DFT results

- gas-phase dissociation AlCl2(NHMe) → AlCl(NHMe) + Cl: ωB97M-V//ωB97X-D3(BJ) (remark: not checked against measurements) bond cleavage energy at 0 K 5.19 eV
- I atom loss from gaseous SiBr2I to form SiBr2: CCSD(T)//ωB97X-D3(BJ) (remark: not checked against measurements) bond cleavage energy at 0 K 1.35 eV
- gas-phase dissociation nBuSH → nBu + SH, parent molecule: 1-butanethiol: r²SCAN-D4//ωB97X-D3(BJ) (remark: not checked against measurements) bond cleavage energy at 0 K 2.89 eV
- the gas-phase dissociation BH2(AsH3) → BH2 + AsH3: PBE0-D3(BJ)//ωB97X-D3(BJ) (remark: not checked against measurements; the neutral has a lower form) bond cleavage energy at 0 K 1.24 eV